RhInBi [F-43m] by HSE06 -> calculated bandgap 0.0 eV
Hf3Pt2PdZnIn2 [Amm2] by HSE06 -> calculated bandgap 0.0 eV
LaPbO2Cl [P21/m] by PBEsol+D3 -> calculated bandgap 3.1 eV
Ta4Mo [I4/m], (100) surface, 7.3 Å film by HSE06 -> calculated bandgap 0.0 eV
(110) Heusler YCu2In surface, 6.9 Å thin film by PBEsol -> calculated bandgap 0.0 eV
(100) MgTi2Pt2 surface [P4/mbm], 7.5 Å thin film by HSE06 -> calculated bandgap 0.0 eV
Zr2RhCo [Cmcm] by HSE06 -> calculated bandgap 0.0 eV
(100) Be3ZnO4 surface [I-42m], 10.0 Å thin film by HSE06 -> calculated bandgap 1.9 eV
NbRh2Al [P4/mmm] by r2SCAN -> calculated bandgap 0.0 eV
Zr2Sn2S7Se [Pm], two-dimensional crystal, 2-layer-thick film by vdW-DF2 -> calculated bandgap 0.3 eV
(100) HgZn4S3Se2 surface [Imm2], 7.9 Å thin film by MS0 -> calculated bandgap 1.8 eV
Y8FeGa2 [C2/m] by HSEsol -> calculated bandgap 0.0 eV
Tb2O2Te [I4/mmm] by r2SCAN -> calculated bandgap 0.4 eV
(110) zinc blende ZnTe surface, 8.6 Å thin film by HSE06@PBE -> calculated bandgap 2.6 eV [observed: bulk ZnTe (F-43m): band gap 2.26 eV (298 K)]
LaCoO3 [Pnma], (100) surface, 8.0 Å film by r2SCAN -> calculated bandgap 0.0 eV [observed: bulk LaCoO3 (perovskite, R-3c): band gap 0.8 eV (approximate value)]
La2ReO5 [I4/m] by r2SCAN -> calculated bandgap 1.3 eV
Sm2BiO2 [I4/mmm] by HSE06 -> calculated bandgap 0.0 eV
ZrTiPd [I4mm], (110) surface, 11.2 Å film by r2SCAN -> calculated bandgap 0.0 eV
(11-20) SrMgZn2Ge2 surface [P-3m1], 8.6 Å thin film by r2SCAN (remark: doubtful: the gap is so narrow that the bands may be crossed or inverted) -> calculated bandgap 0.1 eV
(100) TaNb2Mo3 surface [Cmm2], 9.6 Å thin film by r2SCAN+SOC -> calculated bandgap 0.0 eV
NbAu4 [R-3m], (0001) surface, 11.9 Å film by PBEsol+DMFT -> calculated bandgap 0.0 eV
(100) CdHgZn3Se5 surface [Imm2], 8.2 Å thin film by r2SCAN -> calculated bandgap 1.6 eV
MgNi2Ga [P4/mmm] by HISS+SOC -> calculated bandgap 0.0 eV
(100) LaNiAs2 surface [P4/nmm], 7.9 Å thin film by BLYP -> calculated bandgap 0.0 eV